{"compound": "LaBi2O4Cl", "space_group": "P4/mmm", "method": "PBEsol+D3(BJ)", "cell volume per atom [Å^3/atom]": 16.8}
{"compound": "CdZnO2", "space_group": "P-4m2", "method": "GGA-PBEsol", "cell volume per atom [Å^3/atom]": 13.8}